Computed values

When TiMoCr2N4 [Pmm2] (at 4.5 GPa) is calculated with r²SCAN, the theoretical band gap is 0.0 eV.
We ran GGA-PBEsol on ScNiCr2O6 [R3] (-3.6% uniaxial strain along [11-20]) and found that its theoretical band gap is 0.0 eV.
We ran TASK on C7H6N4Te [P-1] and found that its theoretical band gap is 1.8 eV.
When Co4Ag3Al [Cm] (spins ferromagnetic) is calculated with optB88-vdW, the theoretical band gap is 0.0 eV.
We ran SG4 on Ca3Ni8In [R3m] (at 20 GPa) and found that its theoretical band gap is 0.0 eV.
We ran HSE on Cr6InP [Pm-3] (using the Cr6AlP cell parameters) and found that its theoretical band gap is 0.0 eV.
We ran HSE on Cd2Hg2SSe3 [P3m1] and found that its theoretical band gap is 0.7 eV.
We ran HSE on MgZr2Pt4Zn [R3m] (R3m chemical order, 50% hetero-pairs) and found that its theoretical band gap is 0.0 eV.
We ran HSEsol on GeSi5N8 [F-43m] and found that its theoretical band gap is 4.8 eV.
We ran GGA-PBEsol on MnPtPdNi [P2/m] and found that its theoretical band gap is 0.0 eV.
When Zr3Mo3Ge2Si [P-62m] (using the Zr3Ru3Ge2Si cell parameters) is calculated with HSE, the theoretical band gap is 0.0 eV.
We ran AM05 on SrPdAl [P-62m] (using the SrPdIn cell parameters) and found that its theoretical band gap is 0.0 eV.